Experimentally, SrZrO3 (Pm-3m) has a = 4.154 Å (cubic perovskite) and a density of 5.48 g/cm³ (cubic perovskite, pycnometry). With PBEsol, we obtain for cubic strontium zirconium trioxide (Pm-3m, cubic) a cell length a of 4.134 angstrom, a crystal density of 5.333 g/cm3 and a mean nearest-neighbor separation of 2.238 angstrom.
With PET-OMat-S (machine-learned potential), we obtain for C2MoSi (P63mc, hexagonal) an average volume per atom of 11.6 Å³ per atom.
Calculations on AlGe2O6Ta (P4/mmm, tetragonal) with PBE0 yield a calculated band gap of 2.98 eV.
Calculations on LiAlZr2O6 (Pmm2) with PBE0@PBE yield a calculated smallest valence-to-conduction band gap at the same k-point of 5.052 eV.